Formula & System & Theory & Remark & Result \\
\hline
the gas-phase reaction POF3 → PF3 + O & - & a collision-limit estimate on CCSD(T)//PBE0-D3(BJ) with Lindemann falloff & not checked against measurements; the products need a change of spin & log10 of an upper bound on the rate constant in s⁻¹ (300 °C, in 100 Pa of N2) -32.8 \\
Mn on W's site in free-standing monolayer 2H-WSe2 & - & DFT-HSE06 & - & most stable charge with Fermi level in mid gap 0.00 e; highest stable charge 1 e; lowest stable charge -1 e \\
a-InGaZnO4 with an OH site density of 6.9 sites/nm² & reaction O-H* + Hf(NMe2)4 → O-Hf(NMe2)3* + HNMe2 (Hf(NMe2)4 = tetrakis(dimethylamido)hafnium), 1.16 nm² supercell & r²SCAN+rVV10 & not checked against measurements; one patch of a glass that a learned potential made; the slab has a lower form & reaction energy (from the separated reactants to the adsorbed products) -2.91 eV; reaction energy (from the separated reactants to the separated products) -1.93 eV; reaction energy (from the separated reactants to the separated products, with the surface annealed) -2.05 eV; desorption energy of the gaseous product 0.98 eV \\
bare Mo(110) & reaction InMe3 → InMe2* + Me* (InMe3 = trimethylindium) at a full inhibitor layer of butanethiol (bound by BuSH → C4H9S* + ½ H2; 5.9 per nm²), less one molecule per cell,, 1.54 nm² cell & r²SCAN+rVV10 & not checked against measurements; the inhibitors move aside, over an unknown barrier; the top may be a constrained point on the way into the layer & transition-state energy (relative to the separated reactants) 0.28 eV \\